GW (G₀W₀@PBEsol) gives AlBN2 (space group P-6m2) a computed VBM–CBM gap of 4.50 eV.

PBEsol+D3(BJ) gives the (1 1 0) surface plane of MgO (thickness t = 9.0 Å) a VBM depth below vacuum of 4.72 eV. In experiments on MgO (Fm-3m), the ionisation energy is 6.7 eV (MIES).

r²SCAN gives Li2GaPTe (space group P4/mmm) an average DOS within approximately ±0.2 eV of the Fermi level of 0.246 states/eV per atom.

PET-OMat-S (machine-learned potential) predicts that the (0001) surface plane of Li2AgP (space group P63/mmc) (thickness t = 7.6 Å) has a surface energy of 0.44 J/m².

GGA-PBE gives Fe substituting for Pd in LiPd2Sn (space group Fm-3m) (1 in 16) a unit-cell edge length a of 6.338 angstrom, an average distance from the dopant site to its 8 nearest neighbors of 2.709 angstrom and a relative change in mean atomic volume of -0.625 %.

r2SCAN+D3(BJ) predicts that Cl_{S} in ordered MoS0.5Se1.5 (space group P3m1) (1 out of 4) has a unit-cell edge length a of 3.279 angstrom, a cell length c of 12.82 angstrom, an average distance from the dopant site to its 3 nearest neighbors of 2.527 angstrom and a relative change in mean atomic volume of 0.636 %.

PBE+D3(BJ) gives a two-dimensional crystal of Sb2SeTe2 a VBM depth below vacuum of 4.80 eV.

GGA-PBEsol gives neutral V_{La} (site 2 of 3) in La4Se3O4 (space group Amm2) (cell size N_atoms = 33) an average outward relaxation of the first-neighbor shell around the defect of 0.351 angstrom and a max. displacement of host atoms of 0.432 angstrom.

GGA-PBE predicts that a two-dimensional crystal of Sn3PbS2Se2 (remark: doubtful: it includes the strain energy of another functional's geometry) has a mixing enthalpy ΔH_mix with respect to Sn2SSe and Pb2SSe in the same 2D structure of 4.720 meV per atom.

r²SCAN gives the (1 0 0) surface plane of Cu3Al (space group Pmmn) (thickness t = 4.2 Å) an average DOS within approximately ±0.2 eV of the Fermi level of 0.418 states/eV per atom.

LDA gives Sr2ZrMnO6 (space group P4/mmm) (remark: doubtful) an average DOS within approximately ±0.4 eV of the Fermi level of 0.164 states/eV per atom and a spin polarization around the Fermi energy of 85.75 %.

GGA-PBE gives neutral As_{Sb} in SbAs4 (space group C2/m) (30-site supercell, μ_Sb at the Sb-rich limit) a formation energy E_f of -0.12 eV.